{"formula": "Ca8Rh3Ag2", "sg": "Cmmm", "xc": "r2SCAN", "density of states at the Fermi energy [per eV per atom]": 0.35}
{"formula": "Y2Rh2Zn", "sg": "C2/c", "xc": "r2SCAN", "density of states at the Fermi energy [per eV per atom]": 0.51}